Calculated properties

HSE06 hybrid DFT run on monoclinic hafnium dioxide, C-N pair (C(O)–N(O)), in its lowest form at each charge (remark: the supercell may bias an open shell's anisotropy; its two charges lie on unlike sites or axes; not checked against measurements) finished: transition level above the valence band top at a hydrostatic volume change of -1.5% (+2/+1) = 3.198 eV, transition level above the valence band top at a hydrostatic volume change of +1.5% (+2/+1) = 3.248 eV, transition level above the valence band top at -2% biaxial strain in the (001) plane (+2/+1) = 3.050 eV, transition level above the valence band top at +2% biaxial strain in the (001) plane (+2/+1) = 3.415 eV, transition level above the valence band top at -1% strain under uniaxial stress along [100] (+2/+1) = 3.219 eV, transition level above the valence band top at +1% strain under uniaxial stress along [100] (+2/+1) = 3.210 eV
HSE06 hybrid DFT run on 3C-silicon carbide, substitutional O impurity at the C site, in its lowest form at each charge (remark: a charge isn't stable at this strain; not checked against measurements) finished: transition level above the valence band top at a hydrostatic volume change of -1.5% (+1/0) = 2.356 eV, transition level above the valence band top at a hydrostatic volume change of +1.5% (+1/0) = 2.289 eV, transition level above the valence band top at -2% biaxial strain in the (001) plane in the most favourable orientation (+1/0) = 2.272 eV, transition level above the valence band top at +2% biaxial strain in the (001) plane in the most favourable orientation (+1/0) = 2.096 eV, transition level above the valence band top at -1% strain under uniaxial stress along [110] in the most favourable orientation (+1/0) = 2.235 eV, transition level above the valence band top at +1% strain under uniaxial stress along [110] in the most favourable orientation (+1/0) = 2.229 eV
HSE06 hybrid DFT run on beta-silicon nitride [P63/m], C-P pair (C(N)–P(Si)), in its lowest form at each charge (remark: the supercell may bias an open shell's anisotropy; its two charges lie on unlike sites or axes; not checked against measurements) finished: transition level above the valence band top at a hydrostatic volume change of -1.5% (+1/0) = 0.994 eV, transition level above the valence band top at a hydrostatic volume change of +1.5% (+1/0) = 1.036 eV, transition level above the valence band top at -2% biaxial strain in the (001) plane (+1/0) = 0.751 eV, transition level above the valence band top at +2% biaxial strain in the (001) plane (+1/0) = 1.285 eV, transition level above the valence band top at -1% strain under uniaxial stress along [100] in the most favourable orientation (+1/0) = 0.940 eV, transition level above the valence band top at +1% strain under uniaxial stress along [100] in the most favourable orientation (+1/0) = 1.042 eV
HSE06 hybrid DFT run on zincblende Si0.5Ge0.5, Zn interstitial, an ordered alloy, in its lowest form at each charge (remark: not checked against measurements) finished: transition level above the valence band top at a hydrostatic volume change of -1.5% (+2/+1) = 0.141 eV, transition level above the valence band top at a hydrostatic volume change of +1.5% (+2/+1) = 0.140 eV, transition level above the valence band top at -2% biaxial strain in the (001) plane (+2/+1) = 0.034 eV, transition level above the valence band top at -1% strain under uniaxial stress along [110] (+2/+1) = 0.068 eV, transition level above the valence band top at +1% strain under uniaxial stress along [110] (+2/+1) = 0.097 eV
HSE06 hybrid DFT run on IGZO [P2/m], Zn-Zn pair (Zn(Ga)–Zn(Ga)), with its cations ordered, in its lowest form at each charge (remark: the supercell may bias an open shell's anisotropy; not checked against measurements) finished: transition level above the valence band top at a hydrostatic volume change of -1.5% (+1/0) = 0.006 eV, transition level above the valence band top at a hydrostatic volume change of +1.5% (+1/0) = 0.098 eV, transition level above the valence band top at -2% biaxial strain in the (001) plane (+1/0) = 0.014 eV, transition level above the valence band top at +2% biaxial strain in the (001) plane (+1/0) = 0.061 eV, transition level above the valence band top at -1% strain under uniaxial stress along [100] (+1/0) = 0.058 eV, transition level above the valence band top at +1% strain under uniaxial stress along [100] (+1/0) = 0.047 eV
HSE06 hybrid DFT run on aluminum nitride, Hf-O pair (Hf(Al)–O(N)), in its lowest form at each charge (remark: not checked against measurements) finished: transition level above the valence band top at a hydrostatic volume change of -1.5% (0/-1) = 4.875 eV, transition level above the valence band top at a hydrostatic volume change of +1.5% (0/-1) = 4.836 eV, transition level above the valence band top at -2% biaxial strain in the (001) plane (0/-1) = 5.104 eV, transition level above the valence band top at +2% biaxial strain in the (001) plane (0/-1) = 4.599 eV, transition level above the valence band top at -1% strain under uniaxial stress along [100] in the most favourable orientation (0/-1) = 4.899 eV, transition level above the valence band top at +1% strain under uniaxial stress along [100] in the most favourable orientation (0/-1) = 4.795 eV
HSE06 hybrid DFT run on Cu2O [Pn-3m], Zn on Cu's site, in its lowest form at each charge (remark: the supercell may bias an open shell's anisotropy; not checked against measurements) finished: transition level above the valence band top at a hydrostatic volume change of -1.5% (+1/0) = 1.387 eV, transition level above the valence band top at a hydrostatic volume change of +1.5% (+1/0) = 1.373 eV, transition level above the valence band top at -2% biaxial strain in the (001) plane in the most favourable orientation (+1/0) = 1.305 eV, transition level above the valence band top at +2% biaxial strain in the (001) plane in the most favourable orientation (+1/0) = 1.255 eV, transition level above the valence band top at -1% strain under uniaxial stress along [110] in the most favourable orientation (+1/0) = 1.357 eV, transition level above the valence band top at +1% strain under uniaxial stress along [110] in the most favourable orientation (+1/0) = 1.361 eV
HSE06 hybrid DFT run on silicon, substitutional Nb, in its lowest form at each charge finished: transition level above the valence band top at a hydrostatic volume change of -1.5% (+1/0) = 0.503 eV, transition level above the valence band top at a hydrostatic volume change of +1.5% (+1/0) = 0.318 eV, transition level above the valence band top at -2% biaxial strain in the (001) plane in the most favourable orientation (+1/0) = 0.391 eV, transition level above the valence band top at +2% biaxial strain in the (001) plane in the most favourable orientation (+1/0) = 0.050 eV, transition level above the valence band top at -1% strain under uniaxial stress along [110] in the most favourable orientation (+1/0) = 0.407 eV, transition level above the valence band top at +1% strain under uniaxial stress along [110] in the most favourable orientation (+1/0) = 0.377 eV